First-principles data

isolated neutral Na–Cu atom pair, lowest-energy electronic solution found, head-on encounter, energy as ECM by scalar-relativistic ωB97M-V (remark: not checked against measurements) => internuclear separation at closest approach for E = 1 eV 1.724 Å, internuclear separation at closest approach for E = 3 eV 1.573 Å, internuclear separation at closest approach for E = 10 eV 1.332 Å, internuclear separation at closest approach for E = 30 eV 1.101 Å, internuclear separation at closest approach for E = 100 eV 0.860 Å, internuclear separation at closest approach for E = 300 eV 0.634 Å
pseudomorphic monolayer of Ir on Rh(111) by DFT-PBEsol (remark: the added element's arrangement is assumed) => d-band center of surface-layer Ir relative to the Fermi level -2.26 eV
post-reaction complex of the ligand exchange PtF6 + AlH3 → PtHF5 + AlH2F in the gas phase, on the triplet surface by ωB97X-D3(BJ) => d(Al–F) for the bond formed by the reaction 1.65 Å, bond order (Mayer) of the Al–F bond formed on going from reactants to products 1.12
gas-phase abstraction Ir(acac)(CO)2 + OH → Ir(CH3C(O)CHC(CH2)O)(CO)2 + H2O, acac: acetylacetonate by ωB97X-D3(BJ) => ΔS‡ (298 K, 1 bar, doublet path, vs. separated reactants) -130.3 J/(mol K), ZPE(TS) − ΣZPE(isolated reactants) for the doublet path -5.9 kJ/mol
TiN (Fm-3m), under a constant hydrostatic pressure of 4 GPa, in tension along [100], other stresses relaxed, stress and strain counted from the hydrostatic state by RPBE (remark: not checked against measurements; in r2SCAN an instability sets in before the peak) => ideal tensile strength σ_ideal at the first Cauchy stress maximum 31.4 GPa, ε_eng at peak tensile stress 15 %
Zn(C2H5)Cl* → Zn(C2H5)* + Cl* on Co(0001) by RPBE//rev-vdW-DF2 (remark: no saddle, as the path falls straight to the products; a reactant or product has no intact minimum) => Ea,app along the proposed path (gas-phase reactant as reference) -0.45 eV
Ru(0001), with a quarter layer of O in hcp hollows (2×2), H2 adsorbed, 1.01 nm² cell by transition-state theory on optB88-vdW//r2SCAN+rVV10 (remark: not checked against measurements) => Arrhenius E_des for intact molecular desorption at 250 °C 0.39 eV, log10 of the rate coefficient for molecular desorption in s⁻¹ at 150 °C 10.1, log10 of the rate coefficient for molecular desorption in s⁻¹ at 250 °C 11.0, log10 of the rate coefficient for molecular desorption in s⁻¹ at 350 °C 11.6, log10 of the rate coefficient for molecular desorption in s⁻¹ at 450 °C 12.0
Mo_i in amorphous Ta2O5, total cell charge 0, mean over cells of the lowest-energy site by DFT-r2SCAN (remark: not checked against measurements; a learned potential made the glass) => dissolution energy relative to bulk Mo 2.60 eV, E_sol vs. isolated Mo atom -3.01 eV
amorphous In-Ga-Zn oxide (In:Ga:Zn = 4:2:3), In atom (bonded to 6 O at 2.14 to 2.32 Å), defect-free, quenched sample 1 by HSE06 on r2SCAN geometries (remark: such values missed their lab check, which had only other elements; a learned potential made the glass) => nuclear quadrupole interaction constant C_Q(¹¹⁵In) 196 MHz
bare WC(0001), ending in W, reaction HfCl4 → HfCl3* + Cl*, in-plane cell area 0.88 nm² by r2SCAN+rVV10 (remark: not checked against measurements) => energy change of reaction from isolated reactants to adsorbed products -2.86 eV
O vacancy near where SiO2 meets the (11-20) face of 4H-SiC, within a-SiO2, 0.6 Å beyond interface 1, first shell of 2 Si by HISS (remark: one site in one model; shallow levels aren't counted) => stable charge state at the VBM of 4H-SiC 2 e, stable charge q for a Fermi energy at the 4H-SiC conduction-band edge 0.00 e
interstitial O in amorphous InGaZnO4 of low density (5.24 g/cm³), at a site where it rests at charge 0 as a peroxide ion, with O bonded to Ga at 1.86 Å, In at 2.18 Å, and O bonded to Zn at 2.02 Å, In at 2.18 Å by HISS (remark: a learned potential made the glass; not checked against measurements, and a related check on crystals missed; one site in one model) => transition level (0/2−) below Ec 1.23 eV, transition level (0/2−) above Ev 2.12 eV
H⁻ production by DEA to gas-phase CdH2 with CdH as the neutral fragment by B2GP-PLYP-D3(BJ)//ωB97X-D3(BJ) (remark: not checked against measurements) => 0 K thermochemical threshold energy 2.42 eV
amorphous HfO2 with 6.7 OH/nm², reaction Hf(NMe2)4 → HfC8H24N4(H)* (in which the surface's O-H bond parts, with what it took from the surface in brackets; Hf(NMe2)4 = tetrakis(dimethylamido)hafnium) at a full inhibitor layer of (dimethylamino)trimethylsilane (bound by SiMe3(NMe2) + H* → SiC3H9* + C2H7N; 2.5 per nm²), less one molecule per cell,, 1.19 nm² supercell, gas pressure 10 Pa by transition-state theory on optB88-vdW//r2SCAN+rVV10 (remark: not checked against measurements; from a constrained structure, not a true saddle; one patch of a glass that a learned potential made; the product can fall back, so it assumes a further step that takes 1 s; with estimated vibrations) => log10 of the net rate per site in s⁻¹ at 150 °C, for this reaction in the absence of competing ones -2.8, log10 of the net rate per site in s⁻¹ at 250 °C, for this reaction in the absence of competing ones -6.2, log10 of the net rate per site in s⁻¹ at 350 °C, for this reaction in the absence of competing ones -8.5
the gas-phase dissociative electron attachment e⁻ + SeH(SiMe3) → Se(SiMe3) + H⁻ by PBE0-D3(BJ)//ωB97X-D3(BJ) (remark: not checked against measurements) => 0 K thermochemical threshold energy 2.62 eV
electron-attachment-induced fragmentation of vapor-phase RhF6 into RhF5⁻ and neutral F by ωB97M-V//ωB97X-D3(BJ) (remark: not checked against measurements; far from the other functionals) => 0 K thermochemical threshold energy -4.44 eV
TiCl4 on unterminated 4H-SiC(11-20), adsorbed as the whole molecule, 0.93 per square nanometre by r2SCAN+rVV10 => E_def,surf 0.79 eV, adsorbate deformation energy 2.42 eV, adsorbate-slab interaction energy, excluding deformation energies -6.24 eV, nonlocal vdW term of the adsorption energy -0.56 eV, ΔZPE of adsorption 0.03 eV, highest adsorbate harmonic frequency 486 cm-1
transition state of the gas-phase protolysis Ru(CH3)Cp(CO)2 + CH3OH → Ru(CH3O)Cp(CO)2 + CH4, singlet PES by ωB97X-D3(BJ) => interatomic distance R(H-C) of the incipient bond 1.30 Å, Mayer bond order of the developing hydrogen–carbon bond 0.56
reaction of TiBr4 with HCOOH to form Ti(HCOO)Br3 and HBr in the gas phase by r2SCAN-D4 on a saddle from the learned potential OrbMol-v2 (remark: not checked against measurements; DFT didn't confirm this saddle) => Eel(TS) − ΣE_el(isolated reactants) for the singlet path 17.3 kJ/mol
amorphous In-Ga-Zn oxide (In:Ga:Zn = 1:4:1), O atom (bonded to 3 Ga; 3.14 Å from the defect) at an O vacancy (charge +2; the missing O was bonded to 1 In and 2 Ga; nearest metals Ga at 1.7 Å, Ga at 2.1 Å, In at 2.8 Å, Zn at 3.0 Å and Ga at 3.4 Å) by DFT-r2SCAN (remark: such values missed their lab check; a learned potential made the glass) => ¹⁷O C_Q 3.88 MHz, EFG asymmetry parameter η 0.51
reaction Ti(N(CH3)2)2Cl* → Ti(N(CH3)2)2* + Cl* on Si-terminated C49-TiSi2(021) (axes a < c < b) by optB88-vdW//rev-vdW-DF2 (remark: the same calculation in rev-vdW-DF2 missed its lab check) => barrier height from the adsorbed reactant to the transition state 0.58 eV
amorphous SiO2 with 4.1 OH groups/nm², C atom (bonded to 3 H and Al; one of 2 alike) of intact adsorbed AlMe2Cl, areal coverage of 0.69 per square nanometer by PBEsol ΔSCF on r2SCAN+rVV10 geometries (remark: its lab check passed, but had no case like this; one small patch, and a learned potential made the glass; the surface is metastable, as it has a lower form) => C 1s XPS binding energy referred to the vacuum level of the surface before adsorption and calibrated to a single measured peak 288.59 eV
the gas-phase reaction BiMe2(NEt2) → BiMe2 + NEt2 by a collision-limit estimate on CCSD(T)//PBE0-D3(BJ) (remark: not checked against measurements) => upper bound on log10(k∞/s⁻¹) at 200 °C -0.5, upper bound on log10(k∞/s⁻¹) at 300 °C 2.9, upper bound on log10(k∞/s⁻¹) at 400 °C 5.3
amorphous ternary oxide containing indium and gallium in a mole ratio of 3 to 1, In atom (neighbours O at 2.05, 2.12, 2.16, 2.18 and 2.23 Å; nearest metal Ga at 2.99 Å), defect-free, melt-quenched sample 1 by DFT-r2SCAN (remark: not checked against measurements; a learned potential made the glass) => initial-state contribution to the In 1s binding energy shift from the average over In atoms in the defect-free film 0.17 eV